alpha-tantalum hemicarbide (01-12) in No. 164 / r2SCAN / WF 3.7 eV
Mo3SiAs3 in No. 176, interstitial hydrogen atom / r2SCAN+rVV10 / binding energy of a single interstitial H atom -0.37 eV / partial atomic volume of a single added H atom 0.3 Å3 / H-induced change in net cell magnetic moment (one atom added) 0.00 μB
Rb2Sc6S9 in No. 162 / r2SCAN / bulk modulus 52 GPa
MgBe4Ga2Si2N8 in No. 13 / HSE06 / calculated VBM–CBM gap 4.1 eV